First-principles data

Calculations on an ordered monolayer of the thiol C10H5F17S (R-SH → RS* + ½ H2, R = 1H,1H,2H,2H-perfluorodecyl) on pristine Pd(111) (1-molecule cell, 3.05 molecules/nm²) with rev-vdW-DF2 (remark: this kind of calculation missed its lab check; r2SCAN+rVV10's magnetism here may be an artefact) yield a monolayer thickness (from the uncoated surface's top atom to the molecules', not counting H) of 12.1 Å.
With r²SCAN-D4/SMD//B3LYP-D4, we obtain for Si-N bond breaking by H2O (H3PO4-assisted, aqueous, Si3N4 cluster model Si(NH2)3-NH2) (microsolvated by 3 extra waters, 1 mol/L etchant, associative route) (remark: this method missed its lab check; ωB97M-V's Si-N barriers are far below those from measured etch rates) a Gibbs energy barrier at 25 °C (largest rise from the reactants or any minimum reached first) of 34.2 kJ/mol and a log10 of the Eyring rate per bond in s⁻¹ (25 °C, 1 mol/L of etchant) of 6.8.
With PBEsol on r²SCAN geometries, we obtain for the recoil ejection of Cl from the surface of initially bare NiAl(110), then modified (added Cl: 4.3 per nm²) (kick along the outward normal to the Cl atom, which has 1 Cl-Ni and 1 Cl-Al bonds to the surface and is outermost, 0.92 nm² cell at 0 K) (remark: not checked against measurements) a frozen-atom removal energy (to take neutral Cl far away with every atom frozen) of 3.70 eV.
With G0W0@ωB97X-D3(BJ)//ωB97X-D3(BJ), we obtain for gaseous Ta(NtBu)F2 (name: (tert-butylimido)difluorotantalum) (remark: not checked against measurements) a binding energy of occupied level 13 (counted from the highest, with levels of like energy grouped) of 15.8 eV, a binding energy of occupied level 14 (counted from the highest, with levels of like energy grouped) of 15.8 eV, a binding energy of occupied level 15 (counted from the highest, with levels of like energy grouped) of 16.3 eV, a binding energy of occupied level 16 (counted from the highest, with levels of like energy grouped) of 17.9 eV, a binding energy of occupied level 17 (counted from the highest, with levels of like energy grouped) of 22.4 eV and a binding energy of occupied level 18 (counted from the highest, with levels of like energy grouped) of 23.0 eV.
With r²SCAN-D4//ωB97X-D3(BJ), we obtain for the gas-phase dissociative ionization e⁻ + Ta(NMe2)5 → Ta(NMe2)4 + NMe2⁺ (rearranged) + 2 e⁻ (remark: not checked against measurements) a thermochemical threshold energy at 0 K of 8.79 eV.
Calculations on polar orthorhombic HfO2 (space group 29) with cation-site Nd at 6.25% and compensating O vacancies on 1.56% of the O sublattice ((001) film, -2% biaxial strain, Hf30Nd2O63 SQS cell, homogeneous polarization switching via the tetragonal phase) with DFT-r2SCAN (remark: the same calculation in r2SCAN+rVV10 missed its lab check; the tetragonal structure is distorted; real films switch at far lower fields) yield an intrinsic coercive field from the path's steepest slope (forward) of 22.6 MV/cm and an intrinsic coercive field from the path's steepest slope (backward) of 11.4 MV/cm.
Calculations on a Zn atom (bonded to 4 O; 3.14 Å from the defect) at an O vacancy holding two H (charge 0; as two H on metals; the missing O was bonded to 3 In and 1 Zn; nearest metals In at 2.0 Å, Zn at 2.3 Å, In at 2.5 Å, In at 2.5 Å and Zn at 2.6 Å) in amorphous oxide with a metal composition of In:Ga:Zn = 2:1:3 with HSE06 on r²SCAN geometries (remark: such values missed their lab check; a learned potential made the glass) yield a quadrupole coupling C_Q of ⁶⁷Zn of 41.5 MHz.
With DD-r²SCAN, we obtain for a F–Lu defect pair (F(O)–Lu(Hf)) in monoclinic HfO2 (O site surrounded by 3 Hf atoms averaging 2.08 Å away, m_tot(q = 0) = 0 μB, m_tot(q = -1) = 1 μB) (remark: depends on the cell's size; the carrier changes its orbital on the way; from an extrapolated curve; such barriers missed their lab check, and real ones can be far lower) a classical capture barrier from the configuration-coordinate curves (electron capture at charge 0) of 0.07 eV and a Marcus capture barrier (electron capture at charge 0) of 0.09 eV.
With r²SCAN+rVV10, we obtain for Sr,Mo co-doped antipolar orthorhombic Pbca ZrO2 with 6.25% Sr and 6.25% Mo on the cation sites (unstressed, disorder represented by a single Zr28Sr2Mo2O64 quasirandom cell) an effective coordination number of O of 3.2 and a mean bond length of O of 2.130 Å.
Calculations on the gas-phase reaction YCl2(OMe) → YCl2 + OMe with a collision-limit estimate on ωB97M-V//PBE0-D3(BJ) (remark: not checked against measurements) yield a log10 of an upper bound on the high-pressure rate constant in s⁻¹ (200 °C) of -36.1, a log10 of an upper bound on the high-pressure rate constant in s⁻¹ (300 °C) of -26.6 and a log10 of an upper bound on the high-pressure rate constant in s⁻¹ (400 °C) of -20.0.
With r²SCAN-D4//ωB97X-D3(BJ), we obtain for the gas-phase insertion SiH(N(CH3)2)3 + SiCl2 → CH3N(CH3)Si(N(CH3)2)(SiHCl2)N(CH3)CH3 a reaction enthalpy at 298 K of -158.6 kJ/mol.
With DFT-r2SCAN, we obtain for a Br interstitial in theta-Al2O3 (at the global minimum of its migration energy profile) (remark: not checked against measurements) a lowest principal value of the elastic dipole (positive if it expands the crystal) (charge +1, Fermi level at the valence band top) of 9.9 eV, a middle principal value of the elastic dipole (positive if it expands the crystal) (charge +1, Fermi level at the valence band top) of 20.3 eV and a highest principal value of the elastic dipole (positive if it expands the crystal) (charge +1, Fermi level at the valence band top) of 46.7 eV.